Computed values

rev-vdW-DF2 predicts that Al(C2H5)3 on the Al-terminated (001) surface of θ-phase CuAl2 has a shortest bond from adsorbate Al to surface Al of 2.72 Å, a shortest bond from adsorbate C to surface Al of 2.25 Å, a longest Al-C bond length within the adsorbate of 2.16 Å and a longest C-C bond length within the adsorbate of 1.54 Å.
rev-vdW-DF2 gives AlBr(N(CH3)2)3 adsorbed on the Al termination of γ-TiAl(110) a shortest bond from adsorbate Al to surface Al of 3.10 Å, a shortest bond from adsorbate N to surface Al of 2.06 Å, a Al-Br bond length within the adsorbate of 2.36 Å, a longest Al-N bond length within the adsorbate of 2.01 Å and a longest C-N bond length within the adsorbate of 1.50 Å.
rev-vdW-DF2 gives Al(N(CH3)2)2(CH3) adsorbed on Al-terminated Al3Ta(110) a shortest bond from adsorbate Al to surface Al of 2.90 Å, a shortest bond from adsorbate Al to surface Ta of 2.90 Å, a shortest bond from adsorbate N to surface Al of 2.01 Å, a Al-C bond length within the adsorbate of 2.00 Å, a Al-N bond length within the adsorbate of 2.04 Å and a C-N bond length within the adsorbate of 1.48 Å.
rev-vdW-DF2 gives Al(MeCp)I adsorbed on Al/Sc-terminated Al3Sc(111) (remark: an adsorbate has partly split) a shortest bond from adsorbate Al to surface Al of 2.69 Å, a shortest bond from adsorbate Al to surface Sc of 3.00 Å, a shortest bond from adsorbate I to surface Sc of 2.95 Å, a shortest bond from adsorbate I to surface Al of 3.10 Å, a longest Al-C bond length within the adsorbate of 2.40 Å and a longest C-C bond length within the adsorbate of 1.50 Å.
rev-vdW-DF2 gives Al(N(CH₃)₂)2Cl/Al₃Ti(110) (Al-terminated) a shortest bond from adsorbate Al to surface Al of 2.83 Å, a shortest bond from adsorbate Al to surface Ti of 2.85 Å, a shortest bond from adsorbate N to surface Al of 2.02 Å, a Al-N bond length within the adsorbate of 2.02 Å, a C-N bond length within the adsorbate of 1.48 Å and a Al-Cl bond length within the adsorbate of 2.20 Å.
rev-vdW-DF2 gives AlF2(ads) on RuAl(100) with Al termination a shortest bond from adsorbate Al to surface Al of 2.94 Å, a shortest bond from adsorbate F to surface Al of 1.86 Å and a Al-F bond length within the adsorbate of 1.90 Å.